First-principles data

compound; space group; case; theory; remark; result
TaRhCo2; P4/mmm; (100) biaxial strain, ε = -0.75%; PET-OMat-S (machine-learned potential); -; "strain energy per atom 1.646 meV per atom; mean in-plane stress σ∥ (positive = tensile) -2.731 GPa"
CdHgZn2S4; P3m1; ordering with P3m1 symmetry, 30% of pairs unlike; SevenNet-l3i5 (machine-learned potential); -; formation energy from the elements -0.57 eV atom⁻¹
PbNbCSn; P3m1; at 1 GPa; DFT (PBE); doubtful; average volume per atom 21.5 Å3/atom
Sr2LaRuO6; R-3; -; r2SCAN meta-GGA; not the ground state; electron effective mass 0.89 m_e
MgSnO2; P4mm; -; PBE+D3(BJ); -; average volume per atom 17.1 Å3/atom
MnGa2SiO6; P-6m2; in the MnGa2GeO6 lattice; DFT (PBEsol); -; net magnetization 0.45 Bohr magnetons per atom
rock-salt NbC; Fm-3m; -; rSCAN; -; "electronic density of states near the Fermi level (within about 0.2 eV) 0.361 states/eV per atom; mean Fermi velocity ⟨vF⟩ 8.279 10⁵ m/s"
Ti2PN; P4/mmm; external pressure of 3 GPa; DFT (PBE); -; "electronic density of states near the Fermi level (within about 0.2 eV) 0.567 states/eV per atom; mean Fermi velocity ⟨vF⟩ 5.216 10⁵ m/s"